Computed values

| formula | symmetry | system | theory | remark | result |
|---|---|---|---|---|---|
| CH3CH(CH3)NH2 on θ-CuAl2(101), Al/Cu termination | - | - | optB88-vdW//rev-vdW-DF2 | the same calculation in rev-vdW-DF2 missed its lab check on binding energies | ΔG_ads (harmonic approximation, 200 °C, 10 Pa) 0.09 eV; ΔG_ads (harmonic approximation, 300 °C, 10 Pa) 0.34 eV; ΔG_ads (harmonic approximation, 400 °C, 10 Pa) 0.59 eV |
| wurtzite ZnO:Na (8.33% of cation sites) with compensating O vacancies (4.17% of O sites) | - | fully relaxed, one Zn44Na4O46 SQS, lowest unconstrained polarization switching pathway found for 48 f.u. | r2SCAN+rVV10 | - | transition-state volume per cation 24.46 Å^3; c/a at the transition state 1.600; calculated bandgap energy (at the transition state) 1.03 eV |
| a-Ta2O5 with OH coverage of 4.7 nm⁻² | - | Ti atom (in C4H12N2Ti; bonded to 2 N, and to 3 O of the surface) of the adsorbed product of the step O-H* + O-Ti(NMe2)3* → (O)2Ti(NMe2)2* + HNMe2 (earlier: Ti(NMe2)4 binds at O-H and loses NMe2 as HNMe2), adsorbate coverage of 0.79 per nm² | r2SCAN ΔSCF on r2SCAN+rVV10 geometries | not checked against measurements; one small patch, and a learned potential made the glass; the surface is metastable, as it has a lower form; the product may have lower forms; less sure for a transition metal in a compound | core-level Ti 2p3/2 binding-energy shift (relative to Ti bonded to 4 N in gaseous Ti(NMe2)4) 0.38 eV; initial-state part of the Ti 2p3/2 shift (relative to Ti bonded to 4 N in gaseous Ti(NMe2)4) 1.15 eV; final-state (screening) part of the Ti 2p3/2 shift (relative to Ti bonded to 4 N in gaseous Ti(NMe2)4) -0.77 eV |
| aqueous conversion of [CuF2(H2O)4]⁺ (octahedral, triplet) to [CuF2(H2O)3]⁺ (square pyramidal, singlet) | - | any H2O consumed or released counted as liquid water | PBE0-D3(BJ)/SMD//B3LYP-D4 with no outer waters | not checked against measurements | standard Gibbs energy difference (products − reactants) at 25 °C 45.4 kJ/mol |
| zinc-blende InP | F-43m | Ge on P's site, charge 0, spin 1/2, about C1 symmetry, nucleus: P with 4 In at 2.56 to 2.58 Å, 4.19 Å from the atom with the most spin | DD-PBE0 on HSE06 geometries | sensitive to the k-mesh; the isotropic part lacks core polarization | ³¹P isotropic hyperfine interaction a_iso 27.7 MHz; ³¹P anisotropic hyperfine coupling constant b (A∥ = a + 2b) 25.6 MHz |
| reduced-density amorphous InGaZnO4 (ρ = 5.24 g cm⁻³) | - | O atom (bonded to 2 In and 2 Zn; 3.78 Å from the defect) at an O vacancy with one H 3.7 Å away (charge -1; as H on metal; the missing O was bonded to 1 In and 2 Zn; the metals nearest to the vacant site are In at 1.7 Å, Zn at 1.8 Å, Zn at 1.9 Å, Zn at 2.5 Å and Zn at 3.2 Å) | r²SCAN | not checked against measurements; a learned potential made the glass; metals trap two of the electrons, and in HSE06 such forms are almost never as stable as charge +1; without the cell's charged background, about 0.2 eV higher per unit of positive charge; with the core hole its sign may differ | O 1s binding energy shift in the initial-state approximation, relative to the O mean in the pristine film -0.58 eV; defect-induced initial-state shift in the O 1s binding energy of the same atom -0.13 eV |
| gaseous AlMePh | - | name: methyl(phenyl)aluminium | G0W0@ωB97X-D3(BJ)//ωB97X-D3(BJ) | not checked against measurements | binding energy of occupied level 7, counted from the highest, with levels of like energy grouped 12.4 eV; binding energy of occupied level 8, counted from the highest, with levels of like energy grouped 12.5 eV; binding energy of occupied level 9, counted from the highest, with levels of like energy grouped 13.8 eV; binding energy of occupied level 10, counted from the highest, with levels of like energy grouped 14.0 eV; binding energy of occupied level 11, counted from the highest, with levels of like energy grouped 14.4 eV; binding energy of occupied level 12, counted from the highest, with levels of like energy grouped 14.8 eV |
| SiH3SiH2 on Ru(0001) + 3.1 Me-amd/nm² precoverage | - | 1.59 nm² cell, Me-amd: N,N'-dimethylacetamidinate | RPBE//rev-vdW-DF2 | the same calculation in rev-vdW-DF2 missed its lab check on clean surfaces; an adsorbate has partly split; an adsorbed state may be short-lived; the clean surface's cell may differ in width | ΔΔE_ads vs. clean surface (positive = weaker binding) 2.38 eV |
| rhombohedral barium titanate | R3m, No. 160 | Ti-site Mo | r²SCAN | - | nearest-neighbour Mo–O distance, charge state +1 1.89 Å; off-centre displacement of the Mo atom at charge +1 0.12 Å; nearest-neighbour Mo–O distance, charge state 0 1.99 Å; off-centre displacement of the Mo atom at charge 0 0.13 Å; nearest-neighbour Mo–O distance, charge state -1 2.08 Å; off-centre displacement of the Mo atom at charge -1 0.13 Å |
| 4H-silicon carbide | - | Si-site P adjacent to Si-site vanadium, 4H polytype, charge +1, spin 1/2, on the quasi-cubic site of Si and the quasi-cubic site of Si, about C1 symmetry, nucleus: C with 3 Si at 1.87 to 1.89 Å and 1 V at 1.95 Å, 1.95 Å from the atom with the most spin | r2SCAN on HSE06 geometries | - | integrated spin magnetization in the atom's Voronoi volume -0.019 electrons |
| α-cristobalite SiO2(101) slab with 4.9 single Si–OH groups per square nanometer of surface | - | reaction Ge-O-H* + SiH3(NiPr2) → Ge-O-SiH3* + HNiPr2 (next cycle's ligand exchange; following O-H* + GeCl4 → O-GeCl3* + HCl and then O-GeCl3* + H2O → O-GeCl2(OH)* + HCl and then O-GeCl2(OH)* + H2O → O-GeCl(OH)2* + HCl and then O-GeCl(OH)2* + H2O → O-Ge(OH)3* + HCl; the grafted Ge is bonded to one O of the surface), A_cell = 1.63 nm² | r2SCAN+rVV10 | - | change in slab dipole per cell along the outward normal from before to after the step, once any volatile product has left 0.07 e Å |
| c-silicon | - | substitutional Pt dopant adjacent to a F interstitial, spin state with total moment 0 μB for defect charge +1 and 1 μB for defect charge 0, metastable form of the defect at charge +1 | HSE06 | such values missed their lab check | 0 K emission peak width (FWHM) for capture of a CBM electron by the +1 charge state 0.11 eV; emission FWHM at 0 K for hole capture in charge state 0 0.11 eV |
| ordered Hf0.5Zr0.5O2 | Pc, No. 7 | Hf-site Sr adjacent to Hf-site Ta, polar orthorhombic phase, Hf and Zr in alternate (001) planes, charge 0, spin 1/2, about C1 symmetry, nucleus: O with 1 O at 2.08 Å, 2 Zr at 2.20 to 2.33 Å and 2 Hf at 2.21 to 2.24 Å, 2.08 Å from the atom with the most spin | HSE06 | this charge is never the stable one | atomic p spin population ρ_p (PAW sphere) 0.308 electrons |
| monoclinic arsenic triselenide | - | As-site Be, Wyckoff position 4e, coordinated by 3 Se at 2.42 Å on average | r2SCAN+rVV10 | - | nearest-neighbour Be–Se distance, charge state +1 2.17 Å; off-centre displacement of the Be atom at charge +1 1.42 Å; nearest-neighbour Be–Se distance, charge state 0 2.18 Å; off-centre displacement of the Be atom at charge 0 0.62 Å; nearest-neighbour Be–Se distance, charge state -1 2.14 Å; off-centre displacement of the Be atom at charge -1 1.04 Å |
| amorphous In-Ga oxide (In:Ga = 1:2) | - | Ga atom (bonded to 4 O; to 5 O without the defect; 2.32 Å from the defect) at an O vacancy (charge 0; the missing O was bonded to 3 Ga; nearest metals Ga at 1.4 Å, Ga at 1.6 Å, Ga at 2.3 Å, In at 3.2 Å and In at 3.7 Å) | HSE06 on r2SCAN geometries | such values missed their lab check; a learned potential made the glass; includes a lasting rearrangement of the glass | C_Q(⁷¹Ga) -19.2 MHz |
| second intermediate in the aqueous cleavage of the Si-Si bond of SiH2-SiH2 in the ring SiH2(SiH2)5 (a cluster model of amorphous silicon) by HF2⁻ | - | 3 further explicit waters, etchant at 1 mol/L, associative path; at this point: with the bond broken and a new group on the center | B3LYP-D4/C-PCM | - | Si–Si_LG distance (LG: leaving group) 3.442 Å; interatomic distance between Si and F in the new bond 1.671 Å; angle between the newly formed bond and the leaving-group bond 159 ° |